Computed values

Q: What does DFT (r2SCAN) give for an additional yttrium atom in the amorphous SiO$_{2}$ matrix (total cell charge +1, mean over cells of the lowest-energy site) (remark: this method missed its lab check; a learned potential made the glass)?
A: The nearest-neighbor distance of Y is 2.02 Å.